DFT results

WSi₂ (I4/mmm), migration of the F interstitial, at the highest saddle for diffusion within the (001) plane, F next to 2 Si and 1 W; DFT-r2SCAN; lower F vibrational frequency ħω normal to the jump path in a rigid host lattice: 45 meV; upper local-mode energy ħω_⊥ of fluorine transverse to the path (frozen host): 64 meV
TiB₂ (P6/mmm), Fᵢ, most stable site, F next to 1 B and 3 Ti; DFT-r2SCAN; energy quantum of the softest of the three localised fluorine vibrations with the host held fixed: 58 meV; energy quantum of the second-highest of the three localised fluorine vibrations with the host held fixed: 71 meV; highest F vibrational frequency ħω in the rigid-lattice approximation: 71 meV